Calculated properties

PBEsol0 gives TiZrCu6Li2Te8 in #216 (remark: doubtful: it includes the strain energy of another functional's geometry) a mixing enthalpy with respect to P-43m LiCu3TiTe4 and P-43m LiCu3ZrTe4 of 1.113 meV per atom.